{"compound": "manganosite (MnO)", "system": "(110) slab, 4.7 Å thick film", "method": "PBE", "remark": "not the ground state", "specific surface energy [J/m2]": 1.11}
{"compound": "In (10-11) surface", "space_group": "R-3m", "system": "5.8 Å thick film", "method": "PW91", "remark": "doubtful: it includes the strain energy of another functional's geometry", "specific surface energy [J/m2]": 0.30, "experiment": "In (I4/mmm): mean surface energy 0.63 J/m² (generally measured just below melting point)"}
{"compound": "AlSb (100) surface", "space_group": "Cmcm", "system": "10.9 Å thick film", "method": "PET-OMat-S (machine-learned potential)", "specific surface energy [J/m2]": 0.37}
{"compound": "rutile-type SiO2 (100) surface", "system": "6.4 Å thick film", "method": "PET-OMat-S (machine-learned potential)", "specific surface energy [J/m2]": 1.01, "experiment": "SiO2 (amorphous): mean surface energy 0.27 J/m² (surface enthalpy)"}
{"compound": "AlCu (11-20) surface", "space_group": "R-3m", "system": "5.6 Å thick film", "method": "PET-OMat-S (machine-learned potential)", "specific surface energy [J/m2]": 1.22}
{"compound": "GeSiCSn (11-20) surface", "space_group": "P3m1", "system": "3.7 Å thick film", "method": "LDA", "remark": "doubtful: it includes the strain energy of another functional's geometry", "specific surface energy [J/m2]": 0.86}
{"compound": "HfZrN (100) surface", "space_group": "Pmn21", "system": "8.2 Å thick film", "method": "r²SCAN", "remark": "doubtful: it includes the strain energy of another functional's geometry", "specific surface energy [J/m2]": 2.44}
{"compound": "RbAu4In2 (101) surface", "space_group": "I4/mcm", "system": "15.1 Å thick film", "method": "PET-OMat-S (machine-learned potential)", "specific surface energy [J/m2]": 0.40}
{"compound": "CoNi3B2 (110) surface", "space_group": "Fmm2", "system": "5.4 Å thick film", "method": "PBE", "specific surface energy [J/m2]": 2.40}
{"compound": "PbGe (110) surface", "space_group": "F-43m", "system": "9.1 Å thick film", "method": "LDA", "specific surface energy [J/m2]": 0.77}
{"compound": "Zr2BC (10-10) surface", "space_group": "R-3m", "system": "3.9 Å thick film", "method": "PBE", "specific surface energy [J/m2]": 2.51}
{"compound": "PdFe3 (110) surface", "space_group": "Fm-3m", "system": "8.3 Å thick film", "method": "PBE", "remark": "doubtful: it includes the strain energy of another functional's geometry", "specific surface energy [J/m2]": 2.01}